Calculations on Rh3SbTe (Pmc21) with a learned potential yield a relative energy of the lowest competing CSP structure (this crystal = 0, both MLIP-relaxed) of -29 meV per atom.